Calculated properties

Crystal; Space group; Functional; Calculated band gap [eV]
BaTaF6; R-3, no. 148; r2SCAN meta-GGA; 1.1